Simulation summary

With r²SCAN, we obtain for ScCo4Zn8 [I4/mmm] an electrons per atom (filled shells, Sc 3d) of 2.1, a band centre from the Fermi level (filled shells, Sc 3d) of -2.06 eV, an electrons per atom (filled shells, Co 3d) of 8.0, a band centre from the Fermi level (filled shells, Co 3d) of -2.29 eV, an electrons per atom (filled shells, Zn 3d) of 10 and a band centre from the Fermi level (filled shells, Zn 3d) of -7.51 eV.
With r²SCAN, we obtain for Y3Ag4Ga4 [Immm, #71] a width of hyperbolic range of 0.00 eV and a mean interband ε2 from 800 to 2500 nm of 35.
Calculations on Ca3Au3In [Pnma, #62] with r²SCAN yield a resistivity times mean free path along worst axis of 57.4 ×10⁻¹⁶ Ω m².
Calculations on CsRbGa2Br8 [R-3] with r2SCAN+rVV10 shifted to the HSE06 gap yield a refractive index at 589 nm (across c) of 1.78 and a refractive index at 589 nm (along c) of 1.77.
With r²SCAN, we obtain for HfVCAs [P63mc, #186] a shear modulus of 129 GPa, a Young's modulus of 316 GPa, a Poisson ratio of 0.23, a density of 9.58 g/cm³, a hydrostatic bulk modulus of 191 GPa and a universal anisotropy index of 0.26.
With r²SCAN, we obtain for Rh2Al [Cmcm, #63] a field gradient Vzz (Al) of -0.93 ×10²¹ V/m², a field gradient's asymmetry (Al) of 0.88, a quadrupole coupling size (Al) of 3.31 MHz and a highest NQR line (Al) of 0.892 MHz.
Calculations on LaGdCl3 [C2/m, #12] with r2SCAN+rVV10 shifted to the HSE06 gap yield a refractive index at 589 nm (at 30° from a) of 2.02, a refractive index at 589 nm (at 22° from b) of 2.76 and a refractive index at 589 nm (at 47° from c) of 2.22.
Calculations on Y4NiRh3 [Pmmm] with r²SCAN yield an interband ε2 (3 eV) of 9.7 and an interband ε2 (5 eV) of 8.6.